## zinc-blende GaAs [F-43m], C on As's site next to a vacancy of As, charge +1, spin 1/2, about Cs symmetry, nucleus: Ga with 4 As at 2.45 to 2.48 Å, 4.0 Å from the atom with the most spin, mean of 2 alike
PBEsol on HSE06 geometries results
remark: this charge is never the stable one
net spin on the atom (in its Voronoi cell): 0.014 electrons

## the reaction Al(CH3)3F* + WF5* → Al(CH3)2F* + W(CH3)F5* on W(110)
harmonic transition-state theory on optB88-vdW//rev-vdW-DF2 results
remark: the same calculation in rev-vdW-DF2 missed its lab check on barriers; a pose with a barely broken bond is lower; a lower path, on which other bonds change too, may exist; the path's real top is probably higher; a lower minimum lies just before the saddle; only an estimate, as no saddle converged; further bonds break past the saddle
log10 of the forward rate constant in s⁻¹ (200 °C, per site at unit coverages): 5.2
log10 of the forward rate constant in s⁻¹ (300 °C, per site at unit coverages): 6.6
log10 of the forward rate constant in s⁻¹ (400 °C, per site at unit coverages): 7.6

## purple gold [#225], vacancy-assisted Ru migration, on the Al sublattice, in a pair with one Al vacancy
PBEsol on r²SCAN geometries results
remark: the same calculation in r2SCAN missed its lab check; an upper bound
activation energy of diffusion at a fixed vacancy concentration: 0.71 eV

## (2×1)-reconstructed Si(100) surface with each dimer atom capped by a single H, band of the Si-H stretch of SiH bonded to three Si (4 modes per cell) at the reacting site after the step Si-H* + MoOCl4 → Si-MoOCl3* + HCl, in-plane cell area of 1.2 nm²
rev-vdW-DF2 results
remark: the product may have lower forms
harmonic wavenumber (intensity-weighted mean): 2105 cm-1